Calculated properties

We ran MACE-MPA-0 (machine-learned potential) on a neutral V_{Ag} center in hexagonal close-packed Ag (36-atom cell, from the pure elements) and found that its formation energy is 0.77 eV. Experiment gives Ag (fcc, Fm-3m) a vacancy formation energy of 1.1 eV.
When a neutral Zn_{i} center in MgZn5O6 in P3m1, trigonal (36-atom cell, from the pure elements) is calculated with PBE, the formation energy is 3.38 eV.
We ran revPBE+D3 on a neutral Ge-on-Si antisite in Ge2SiN4 in Cc (28-atom cell, from the pure elements) (remark: doubtful: it includes the strain energy of another functional's geometry) and found that its formation energy is 2.69 eV.
We ran r2SCAN on a neutral V_{Si} center (site 2 of 3) in ordered Ge0.4Si0.6 in C2/m, monoclinic (30-atom cell, Si-rich) (remark: doubtful) and found that its formation energy is 2.55 eV.
We ran PBE on a neutral Ge_{Si} center (site 2 of 2) in Pd6GeSi2 in P3, trigonal (27-atom cell, from the pure elements) and found that its formation energy is 0.64 eV.
We ran r2SCAN on a neutral Br interstitial in BeBr2 in Ibam (30-atom cell, Be-rich) (remark: doubtful: it includes the strain energy of another functional's geometry) and found that its formation energy is 3.44 eV.
We ran PBE on a neutral Bi_{Ru} center in BiRuO3 in R3c, rhombohedral (30-atom cell, from the pure elements) (remark: doubtful: it includes the strain energy of another functional's geometry) and found that its formation energy is 1.96 eV.
We ran PBE on a neutral V_{Zr} center in ZrTiAl2Sb2 in F222, orthorhombic (36-atom cell, from the pure elements) and found that its formation energy is 2.83 eV.
We ran vdW-DF2 on a neutral H_{i} center in C in Fmmm, orthorhombic (48-atom cell, from the pure elements) (remark: doubtful: it includes the strain energy of another functional's geometry) and found that its formation energy is 2.62 eV.
When a neutral He_{i} center in Al2Se3 in Cc, monoclinic (30-atom cell, Se-rich) is calculated with LDA (remark: doubtful: it includes the strain energy of another functional's geometry), the formation energy is 0.38 eV.
When a neutral V_{S} center (site 1 of 4) in NbW3S8 in Pmm2, orthorhombic (24-atom cell, from the pure elements) is calculated with r2SCAN (remark: doubtful: it includes the strain energy of another functional's geometry), the formation energy is 3.36 eV.
We ran MACE-MPA-0+D3(BJ) (machine-learned potential) on a neutral V_{In} center (site 2 of 2) in In2Al2BAs5 in P1, triclinic (30-atom cell, from the pure elements) and found that its formation energy is 1.76 eV.